First-principles data

## Na2CdSnS4 in C2, on the r2SCAN+rVV10 structure
r²SCANh results
computed least direct gap: 3.01 eV